When SiGe2N4 (P2_1/m) is calculated with DFT-LDA, the theoretical bandgap is 3.47 eV.